{"formula": "TaNi4Zn3", "sg": "P4/mmm", "xc": "r2SCAN meta-GGA", "states at the Fermi level [per eV per atom]": 0.50}
{"formula": "Mg2AuAl", "sg": "P63/mmc", "xc": "r2SCAN meta-GGA", "states at the Fermi level [per eV per atom]": 0.24}
{"formula": "A15 Ta3Pt", "xc": "r2SCAN meta-GGA", "states at the Fermi level [per eV per atom]": 1.23}
{"formula": "Ti5SiSb2", "sg": "I4/mcm", "xc": "r2SCAN meta-GGA", "states at the Fermi level [per eV per atom]": 0.79}
{"formula": "gadolinium tritelluride", "sg": "Cmcm", "xc": "r2SCAN+rVV10", "states at the Fermi level [per eV per atom]": 0.20}
{"formula": "BaIn4Sn2", "sg": "P42/mnm", "xc": "r2SCAN meta-GGA", "states at the Fermi level [per eV per atom]": 0.36}
{"formula": "Sc3FePd12", "sg": "P4/mmm", "xc": "r2SCAN meta-GGA", "states at the Fermi level [per eV per atom]": 0.55}
{"formula": "BaMgIn2Al", "sg": "I-4m2", "xc": "r2SCAN meta-GGA", "states at the Fermi level [per eV per atom]": 0.32}
{"formula": "Ti2Mo", "sg": "I4/mmm", "xc": "r2SCAN meta-GGA", "states at the Fermi level [per eV per atom]": 1.22}
{"formula": "La2Cu4GaAl3", "sg": "P-4m2", "xc": "r2SCAN meta-GGA", "states at the Fermi level [per eV per atom]": 0.68}
{"formula": "tantalum diselenide", "sg": "R-3m", "xc": "r2SCAN+rVV10", "states at the Fermi level [per eV per atom]": 0.54}
{"formula": "NiZr2Te4", "sg": "Cm", "xc": "r2SCAN+rVV10", "states at the Fermi level [per eV per atom]": 0.14}
{"formula": "Rh4GaSi3", "sg": "R3", "xc": "r2SCAN meta-GGA", "states at the Fermi level [per eV per atom]": 0.58}
{"formula": "RhAgZn2", "sg": "P4/mmm", "xc": "r2SCAN meta-GGA", "states at the Fermi level [per eV per atom]": 0.25}
{"formula": "YMgAu", "sg": "P-62m", "xc": "r2SCAN meta-GGA", "states at the Fermi level [per eV per atom]": 0.70}
{"formula": "In2CrF4", "sg": "I4/mmm", "xc": "r2SCAN+U", "states at the Fermi level [per eV per atom]": 0.19}